Crystal & Symmetry & System & Theory & Remark & Result \\
\hline
low-density a-InGaZnO$_4$ model with ρ = 5.53 g·cm⁻³ & - & O atom (bonded to 2 Ga and 1 Zn; 2.92 Å from the defect) at an O vacancy holding two H (charge +2; as one H on metal and a hydroxyl; the missing O was bonded to 2 In and 1 Zn; nearest metals In at 2.1 Å, In at 2.1 Å, Zn at 2.6 Å, Zn at 3.6 Å and Zn at 3.6 Å) & r2SCAN meta-GGA & not checked against measurements; a learned potential made the glass; without the cell's charged background, about 0.2 eV higher per unit of positive charge; with the core hole its sign may differ & initial-state O 1s binding-energy shift (relative to its element's mean in the defect-free film) 0.65 eV; initial-state O 1s binding-energy shift (relative to the same atom without the defect) 0.33 eV \\
a-Ga$_2$O$_3$ & - & O atom (bonded to 4 Ga at 1.87 to 2.32 Å), undefected host, quenched structure no. 1 & HSE06 on r2SCAN geometries & such values missed their lab check; a learned potential made the glass; the sign means little, as η is near 1 & quadrupole coupling C_Q of ¹⁷O -2.32 MHz \\
the gas-phase ligand exchange WF6 + AlCl3 → WClF5 + AlCl2F & - & - & PW6B95-D3(BJ)//ωB97X-D3(BJ) & not checked against measurements; a lower saddle may exist & transition-state enthalpy at 298 K (relative to the separated reactants, singlet path, step 2 of 2) 22.0 kJ/mol \\
hydrolysis of the Si–N bond in the silicon nitride cluster model Si(NHSiH$_3$)(NH$_2$)$_2$-NH$_2$ by water in aqueous solution & - & extra explicit H2O: 3, medium: pure water, mechanism: associative & LC-ωPBE-D3(BJ)/SMD//B3LYP-D4 & this method missed its lab check; ωB97M-V's Si-N barriers are far below those from measured etch rates & Gibbs energy barrier at 25 °C (largest rise from the reactants or any minimum reached first) 74.9 kJ/mol; log10 of the Eyring rate per bond in s⁻¹ (25 °C, in pure water) -0.3 \\
homolytic cleavage of the Se–H bond in gaseous SeH & - & - & r2SCAN-D4//ωB97X-D3(BJ) & not checked against measurements & bond dissociation energy at 0 K 3.25 eV \\
cluster of 3 platinum atoms on the ruthenium (0001) surface with a quarter monolayer of oxygen ordered (2×2) in hcp hollow sites & - & minimum-energy configuration found, non-reacted with the surface & RPBE & the same calculation in r2SCAN+rVV10 missed its lab check; rests on an intact structure that is metastable against reacting with the surface & energy to detach one atom as an isolated adatom 0.53 eV \\
wurtzite-type GaN with magnesium substituted on 8.33% and titanium on 8.33% of the cation sites & - & (0001) film, equibiaxial strain +2%, one SQS realization, cell contents Ga$_{40}$Mg$_4$Ti$_4$N$_{48}$ & r2SCAN+rVV10 & not checked against measurements & electromechanical coupling kt² 5.3 % \\
polar Pca2₁ Hf$_{0.5}$Zr$_{0.5}$O$_2$ containing Sc on 6.25% of cation sites together with compensating O-site vacancies on 1.56% of O sites & - & fully relaxed, one Hf$_{15}$Zr$_{15}$Sc$_2$O$_{63}$ SQS, uniform shift-across (SA) switching path through Pbcm, O passing through the cation planes & HSE06 on r2SCAN+rVV10 geometries & not checked against measurements & switching barrier 177.7 meV per formula unit \\
(0001)-oriented α-Al$_2$O$_3$ with a hydroxylated surface (15.3 bridging OH sites/nm²) & - & band of the Al-O stretch of OH bonded to two Al (mixed with the motion of the slab's own bonds; 2 modes per cell) at the reacting site after the step O-H* + O-HfCl3* → (O)2HfCl2* + HCl (earlier: HfCl4 binds at O-H and loses Cl as HCl), cell covering 1.4 square nanometres & DFT (PBEsol) & not checked against measurements; the product may have lower forms; less sure, as it couples to atoms that were held; rough, from few k-points & infrared intensity (per cell, summed over both in-plane directions) 220 km/mol \\
MoSi$_2$ & I4/mmm, #139 & free-standing (110) slab, 1.36 nm thick,, thickness of 6 atomic planes & r2SCAN meta-GGA & - & density of states at the Fermi level 0.264 states/(eV atom) \\
gaseous tris(cyclopentadienyl)scandium (ScCp3) & - & C atom (bonded to H, 2 C and Sc; one of 15 alike), isolated-molecule calculation & r2SCAN on r2SCAN+rVV10 geometries & - & Bader charge of C (ground state) -0.18 e; Bader charge of C (with the core hole, counting its charge) -1.26 e; range of the initial-state C 1s shifts over the like atoms (highest less lowest) 0.12 eV \\
bare W(110) & - & tetrakis(dimethylamido)hafnium adsorbed on a full inhibitor layer of (dimethylamino)trimethylsilane (bound by SiMe3(NMe2) → SiC5H14N* + ½ H2; 2.0 per nm²), less one molecule per cell,, 1.48 nm² cell & transition-state theory on rev-vdW-DF2//r2SCAN+rVV10 & not checked against measurements; with estimated vibrations & Arrhenius activation energy of molecular desorption (250 °C) 1.86 eV; log10 of the rate constant of molecular desorption in s⁻¹ (150 °C) 1.6; log10 of the rate constant of molecular desorption in s⁻¹ (250 °C) 5.8; log10 of the rate constant of molecular desorption in s⁻¹ (350 °C) 8.7 \\